DFT results

Formula	Symmetry	Method	Y-4d N(E_F) per eV per Y atom	Ge-4s N(E_F) per eV per Ge atom	Ge-4p N(E_F) per eV per Ge atom
CrB-type YGe	Cmcm	DFT-r2SCAN	0.65	0.006	0.19